Simulation summary

## elementary step CH3N(C)CH2CNCH3* + O* → CH3N(C)CH2CNCH2* + OH* on Ni(111)
optB88-vdW//rev-vdW-DF2 results
remark: the same calculation in rev-vdW-DF2 missed its lab check
transition-state energy relative to the separately adsorbed reactants: 1.21 eV

## elementary step CCHO* + O* → CCO* + OH* on Mo(111)
rev-vdW-DF2 results
remark: this method missed its lab check
transition-state energy relative to the separately adsorbed reactants: 1.30 eV

## the reaction H2O* + Cl* → HCl* + OH* on Co/Si-terminated CoSi2(110)
rev-vdW-DF2 results
remark: this method missed its lab check
transition-state energy relative to the separately adsorbed reactants: 0.33 eV

## reaction H2O* + O* → 2 OH* on Al-terminated θ-CuAl2(001)
rev-vdW-DF2 results
remark: this method missed its lab check
transition-state energy relative to the separately adsorbed reactants: 0.02 eV

## reaction TiCl* + H* → Ti* + HCl* on N/Ti-terminated TiN(100)
r2SCAN+rVV10//rev-vdW-DF2 results
remark: the same calculation in rev-vdW-DF2 missed its lab check; the saddle is only one stage's, and another may be higher; freeing the products takes more than this barrier; DFT didn't follow the whole path; a reactant or product has no intact minimum
transition-state energy relative to the separately adsorbed reactants: 2.33 eV

## ALD surface step H2O* + Cl* → HCl* + OH* on Rh(111) with 6.0 nm⁻² of preadsorbed Cl, periodic surface cell of 1.01 square nanometres
optB88-vdW//rev-vdW-DF2 results
remark: the same calculation in rev-vdW-DF2 missed its lab check on clean surfaces' barriers; the barrier may be too high, as the path starts above the reactants' lowest state
transition-state energy relative to the separately adsorbed reactants: 1.47 eV
reverse activation barrier from the separately adsorbed products: 0.23 eV

## surface reaction IrCl(CO)3* + H* ⟶ Ir(CO)3* + HCl* on the Al/Ir-terminated IrAl(110) slab
optB88-vdW//rev-vdW-DF2 results
remark: the same calculation in rev-vdW-DF2 missed its lab check; an earlier saddle may be higher
transition-state energy relative to the separately adsorbed reactants: 0.89 eV

## Langmuir–Hinshelwood step cyclo[C(CH2CH3)(O)CCHCHCH](a) + O(a) → cyclo[C(CH2CH3)(O)CCCHCH](a) + OH(a) over Ru(10-15)
RPBE//rev-vdW-DF2 results
transition-state energy relative to the separately adsorbed reactants: 1.61 eV